decomposition of adsorbed CNH₂ to adsorbed CNH and adsorbed H on silicon-terminated TiSi(210) (indexed with b < c < a) by optB88-vdW//rev-vdW-DF2 (remark: the same calculation in rev-vdW-DF2 missed its lab check) => Ea from the adsorbed reactant 1.16 eV